Computed values

gaseous SiF(NCO), name: fluoro(isocyanato)silicon by ωB97M-V without VV10//ωB97X-D3(BJ) (remark: not checked against measurements) → α_iso (static, electronic) 7.57 Å^3
fluorinated bixbyite Y2O3(111), with 3.1 bridging F per nm², surface F atom (bonded to 2 Y; level with the surface's top heavy atom; one of 2 alike) by PBEsol ΔSCF on r²SCAN+rVV10 geometries (remark: its lab check passed, but had no case like this) → F 1s core ionization energy (vacuum-level reference, calibrated using one measured peak) 689.06 eV
vacancy-compensated Sc-doped Pca2₁ ZrO₂, Sc on 6.25% of cation sites and vacancies on 1.56% of O sites, (001) layer strained biaxially by -2%, random alloy modelled by a single Zr₃₀Sc₂O₆₃ SQS, no domain walls, long axis as 1 and polarization direction as 3, fluorite taken as the nonpolar reference by PBEsol (remark: not checked against measurements) → stiffness matrix element C44 77 GPa, stiffness matrix element C55 87 GPa, stiffness matrix element C66 125 GPa
NBN adsorbed on Mo(321) by rev-vdW-DF2 (remark: this method missed its lab check) → formation energy E_f with respect to gaseous NH₃, BH₃ and H₂ -3.58 eV
Mo₃Al [Pm-3n], unsupported (100) film with a thickness of 0.19 nm, made, 1 atomic layer, both faces Al/Mo-terminated, 300 K, current along the more conductive in-plane <100> axis by PBEsol on rescaled r²SCAN geometries (remark: not checked against measurements; functionals differ widely on its moments; very sensitive to the Fermi level) → width-normalised Sharvin conductance GSh/W 4.56 G₀/nm, area-specific ballistic conductance G_bal/A 1.92 ×10¹⁵ S/m², Sharvin conductance per unit area relative to the bulk value 3.44, ratio of electrical conductivity to that of the bulk for a common constant relaxation time 6.50, percentage of ballistic conductance from the spin channel that dominates transport 50 %
the aqueous cleavage of the Si-O bond of Si(OSiH3)3-OH (a cluster model of SiO2) by water, 3 further explicit waters, in pure water, associative path by ωB97M-V/C-PCM//B3LYP-D4 (remark: this method missed its lab check; the change with temperature is unreliable) → log10 of the pseudo-first-order Eyring rate constant per bond in s⁻¹ at 80 °C in pure water -1.6, log10 of the pseudo-first-order Eyring rate constant per bond in s⁻¹ at 160 °C in pure water -0.7
elementary step SiBr₂Cl₂* → SiBrCl₂* + Br* over the silicon-terminated (021) facet of C49-phase TiSi₂ (axis convention a < c < b) by harmonic transition-state theory on optB88-vdW//rev-vdW-DF2 (remark: the same calculation in rev-vdW-DF2 missed its lab check on barriers; the saddle is mainly another motion than the bond's breaking) → base-10 logarithm of the forward reaction rate constant in s⁻¹ at 200 °C 7.0, base-10 logarithm of the forward reaction rate constant in s⁻¹ at 300 °C 8.0, base-10 logarithm of the forward reaction rate constant in s⁻¹ at 400 °C 8.7, common logarithm of the rate constant of the back reaction in s⁻¹ per site, at 300 °C and unit coverages -3.3, log₁₀ of the surface reaction probability per collision from the gas phase at 300 °C -4.8
the gas-phase dissociative ionization e⁻ + GeBr2I → GeBr2⁺ + I + 2 e⁻ by r²SCAN-D4//ωB97X-D3(BJ) (remark: not checked against measurements) → 0 K thermochemical threshold energy 10.58 eV
amorphous InGaZnO4 of low density (5.24 g/cm³), Ga atom (bonded to 4 O; 3.88 Å from the defect) at interstitial H (charge +1; as a hydroxyl; nearest metals Ga at 2.3 Å, Zn at 2.6 Å, In at 2.6 Å, Zn at 3.1 Å and Zn at 3.4 Å) by HSE06 on r²SCAN geometries (remark: such values missed their lab check; a learned potential made the glass) → NQCC C_Q for Ga-71 -12.8 MHz
gaseous RhI(CO)4 by ωB97X-D3(BJ) → μ 3.51 D
the gas-phase dissociation Ge(NCO)4⁻ → Ge(NCO)3⁻ + NCO by ωB97M-V//ωB97X-D3(BJ) (remark: not checked against measurements) → energy of dissociation at 0 K 1.74 eV
reaction Cu(acac)2* → Cu(CH3C(O)CHC(CH2)O)(acac)* + H* on Al-terminated θ-CuAl2(001) precovered with 2.7 C2H5 per nm², 1.83 nm² cell, acac: acetylacetonate by r²SCAN+rVV10//rev-vdW-DF2 (remark: the same calculation in rev-vdW-DF2 missed its lab check on clean surfaces' barriers; the surface itself rearranges; a bond is so stretched that an adsorbate may be little more than its pieces; it may split as it lands) → Ea from the adsorbed reactant 0.85 eV
gas-phase reaction cyclo[C(CH2CH3)(SiI3)CHCHCHCH] → cyclo[C(CH2CH3)(SiI2)CHCHCHCH] + I by a collision-limit estimate on PBE0-D3(BJ) with Lindemann falloff (remark: not checked against measurements) → common logarithm of an upper bound to k in s⁻¹ at 300 °C, N₂ bath gas at 100 Pa -8.3
gaseous TaHCl2, name: dichlorohydridotantalum by ωB97X-D3(BJ) → harm. freq. (mode 1/6, ascending) 80 1/cm, harm. freq. (mode 2/6, ascending) 167 1/cm, harm. freq. (mode 3/6, ascending) 394 1/cm, harm. freq. (mode 4/6, ascending) 395 1/cm, harm. freq. (mode 5/6, ascending) 522 1/cm, harm. freq. (mode 6/6, ascending) 1904 1/cm
AlMe3 adsorbed on fluorinated MgO(111), with 13.1 bridging F per nm², coverage 1.09 per nm², intact by HSE06-D3//r²SCAN+rVV10 (remark: not checked against measurements) → adsorption energy with respect to half a free trimethylaluminium dimer -0.11 eV
amorphous mixed oxide of indium, gallium and zinc in the atomic proportions 3:2:1, O atom (neighbours In at 2.06 Å (which has 6 O), In at 2.12 Å (5 O), In at 2.13 Å (6 O), In at 2.18 Å (6 O)), non-defective cell, melt-quench realization 1 by r²SCAN (remark: not checked against measurements; a learned potential made the glass) → O 1s XPS binding energy shift (initial-state approximation) referenced to the mean of all O sites in the defect-free film -0.46 eV
Mg₃Ni₂Ga [Fd-3m], r2SCAN-relaxed structure by HSE06 + Boltzmann transport with a constant mean free path (remark: not checked against measurements) → transverse ordinary magnetoresistance Δρ/ρ0 (three-axis mean, B × mean free path = 100 T·nm) 8.0 %, transverse ordinary magnetoresistance Δρ/ρ0 (three-axis mean, B × mean free path = 1000 T·nm) 110 %, orbital Δρ∥/ρ0 averaged over three axes at Bℓ = 100 T·nm 5.1 %, orbital Δρ∥/ρ0 averaged over three axes at Bℓ = 1000 T·nm 48 %
rhombohedral-stacked MoS₂ bilayer in the AbA BcB configuration, out-of-plane pressure of 2 GPa, stacking labeled bottom to top, anions in uppercase by optB86b-vdW (remark: not checked against measurements) → computed energy band gap 1.10 eV
zinc-blende AlP [F-43m], interstitial O by r²SCAN with HSE06 band edges (remark: a lower state may be missing) → (0/2−) transition level above the valence band 1.71 eV, (0/2−) transition level below the conduction band 0.57 eV
bare (111) face of copper, reaction Ru(EtCp)2 → C14H17Ru* + H* (by C-H scission; Ru(EtCp)2 = bis(ethylcyclopentadienyl)ruthenium) at a full inhibitor layer of hexanethiol (bound by HexSH → C6H13S* + ½ H2; 6.1 per nm²), less one molecule per cell,, A = 1.48 nm² per cell by optB88-vdW//r²SCAN+rVV10 (remark: not checked against measurements; the inhibitors move aside, over an unknown barrier) → ΔE_rxn (separated reactants → adsorbed products) 2.04 eV
CuAu-ordered GaAlAs2 [P-4m2], interstitial Na, an ordered alloy by HSE06 (remark: a lower state may be missing; a further charge may be stable; this method missed its lab check) → maximum stable charge state, q_max 1 e, lowest thermodynamically stable charge state 0.00 e
hydroxylated α-Al2O3(0001), with 15.3 bridging OH per nm², band of the bend of OH bonded to two Al and Hf (the 3rd highest in wavenumber of 3 such; 2 modes per cell) at the reacting site after the step O-H* + Hf(OMe)4 → O-Hf(OMe)3* + MeOH, 1.4 nm² cell by PBEsol (remark: not checked against measurements; the product may have lower forms; less sure, as it couples to atoms that were held; rough, from few k-points) → in-plane infrared intensity Ix + Iy per cell 830 km/mol
wurtzite GaN [P63mc], interstitial H next to interstitial N, charge +1, spin 1/2, about C1 symmetry, nucleus: Ga with 4 N at 1.89 to 1.99 Å, 2.73 Å from the atom with the most spin by DD-PBE0 on HSE06 geometries (remark: the isotropic part lacks core polarization) → isotropic hyperfine parameter a(⁶⁹Ga) 69.9 MHz, ⁶⁹Ga anisotropic hyperfine parameter b (A∥ = a + 2b) 15.1 MHz
Si-I, complex of the hydrogen interstitial and the oxygen interstitial, charge -1, Cs symmetry, atom: the defect's O, with 2 Si as neighbours by r²SCAN → highest local vibrational mode (LVM) frequency with only this atom allowed to move 960 1/cm, Einstein wavenumber along the intermediate principal axis (all other atoms fixed) 138 1/cm, Einstein wavenumber along the softest principal axis (all other atoms fixed) 134 1/cm
O-deficient, Sc-doped monoclinic Hf₀.₇₅Zr₀.₂₅O₂ (P21/c), 6.25% of cation sites holding Sc and 1.56% of O sites empty for charge neutrality, cell and ions relaxed to zero stress, single Hf₂₃Zr₇Sc₂O₆₃ SQS cell by PBEsol (remark: not checked against measurements) → shortest axis of the pseudocubic unit cell 5.112 Å, second-longest pseudocubic lattice parameter 5.175 Å, longest cell edge in the pseudocubic setting 5.277 Å
Sc + Co system (two neutral atoms in free space), b = 0 trajectory on the lowest electronic state found, as a function of relative translational energy by scalar-relativistic r²SCAN (remark: not checked against measurements; r2SCAN's free Co atom has a configuration that isn't the lowest in CCSD(T)) → apsis of the collision at 1 eV 1.409 Å, apsis of the collision at 3 eV 1.357 Å, apsis of the collision at 10 eV 1.247 Å, apsis of the collision at 30 eV 1.094 Å, apsis of the collision at 100 eV 0.883 Å
O vacancy with 2 added H atoms near the amorphous Al₂O₃/bixbyite In₂O₃(001) interface, 7.3 Å inside the bixbyite In₂O₃ layer, measured from interface 1 by HSE06 (remark: one site in one model; shallow levels aren't counted; the passivant doesn't stay bonded at the defect) → q_stable (EF = E_VBM of bixbyite In₂O₃) 4 e, q_stable (EF = E_CBM of bixbyite In₂O₃) 2 e
gas-phase reaction MoI4 → MoI3 + I by CCSD(T)//PBE0-D3(BJ) (remark: not checked against measurements) → molar enthalpy of reaction at 298 K 218.2 kJ/mol
elementary step CCHCHCCCO* + * → CCHCHCC* + CO* on Rh(211) by RPBE//rev-vdW-DF2 (remark: not checked against measurements) → energy of reaction with all species adsorbed separately -1.48 eV
Σ33 (225)[1-10] STGB in CsCl-type RuAl by r²SCAN (remark: a lower structure may exist) → largest interstitial void radius, measured to the nearest nucleus 1.97 Å
Ge-I, silver interstitial by HSE06 (remark: a lower state may be missing; this method missed its lab check) → maximum stable charge state, q_max 1 e, lowest thermodynamically stable charge state 0.00 e
MoNi3 [Pmmn], with the a axis shorter than b by TASK (remark: not checked against measurements) → ρ₀λ product along a (constant mean free path approximation) 20.8 ×10⁻¹⁶ Ω m², ρλ along the b axis at constant λ 4.73 ×10⁻¹⁶ Ω m², c-axis ρ₀λ figure of merit in the constant-mean-free-path approximation 29.4 ×10⁻¹⁶ Ω m², product of bulk resistivity and electron mean free path, averaged over current directions, with constant mean free path 10.2 ×10⁻¹⁶ Ω m²